Q: What does r2SCAN on r2SCAN+rVV10 geometries give for intact adsorbed NbCl5 on TMS-functionalized α-cristobalite SiO2(101) with 2.4 O-TMS and 2.4 OH per nm² (surface coverage 0.61 nm⁻²) (remark: one of several forms of this termination)?
A: The vacuum-level shift upon adsorption (vs. the adsorbate-free surface) is 0.36 eV.